Calculated properties

[PBE] CaF2-type NiSi2, neutral Ni vacancy, Ni-rich limit, 24-atom supercell: formation energy = 2.28 eV
[MACE-MPA-0+D3(BJ) (machine-learned potential)] Ga5AlP6 (P3m1, #156), neutral Ga vacancy (site 1 of 5), 48-atom host supercell, chemical potentials taken from the elemental phases: formation energy = 3.17 eV
[r2SCAN+D3(BJ)] beta-NaS (P6_3/mmc, #194), neutral S vacancy, Na-rich limit, 32-atom supercell (remark: doubtful: it includes the strain energy of another functional's geometry): formation energy = -1.08 eV
[PBEsol] alpha-Si3N4 (P31c), neutral N vacancy (site 2 of 4), 28-atom cell, Si-rich: formation energy = 3.54 eV
[r2SCAN+D3(BJ)] InGa3Se2S2 (P3m1, #156), neutral S vacancy (next to 3 Ga), 32-atom host supercell, chemical potentials taken from the elemental phases: formation energy = 3.76 eV
[PBE] HfTa2NbC3 (R3m, #160), neutral Hf vacancy, 28-atom host supercell, chemical potentials taken from the elemental phases: formation energy = 5.29 eV
[LDA] GaAlNAs (R3m), neutral As-on-N antisite, 28-atom cell, from the pure elements (remark: doubtful: it includes the strain energy of another functional's geometry): formation energy = 0.02 eV
[r2SCAN] Si4C3Ge (Amm2, #38), neutral Si vacancy (next to 3 C), 32-atom host supercell, chemical potentials taken from the elemental phases: formation energy = -0.52 eV
[PBE] Ca2HfZrS6 (R3, #146), neutral interstitial Ca, 30-atom host supercell, chemical potentials taken from the elemental phases: formation energy = -1.71 eV
[PBE+D3(BJ)] ZrBr3 (P63/mcm), neutral B interstitial, 24-atom cell, Zr-rich: formation energy = 3.61 eV
[LAK] Ge3N4 (I-43d, #220), neutral Ge vacancy, N-rich limit, 28-atom supercell (remark: doubtful: it includes the strain energy of another functional's geometry): formation energy = 7.41 eV
[PBE+D3] ZnGa6SiN8 (P-42m, #111), neutral N vacancy (next to 3 Ga and 1 Si), 32-atom host supercell, chemical potentials taken from the elemental phases (remark: doubtful: it includes the strain energy of another functional's geometry): formation energy = 4.47 eV